Simulation summary

When Sn on Si's site next to interstitial Si in diamond cubic Si (space group Fd-3m) (net spin 0 μB at charge +2 and 1 μB at charge +1) is calculated with DFT (r2SCAN) (remark: one charge is never the lowest (negative U); from an extrapolated curve; such values missed their lab check), the relaxation energy (charge +1, from the geometry of charge +2) is 0.17 eV and the Huang Rhys factor (charge +1, from the geometry of charge +2) is 10.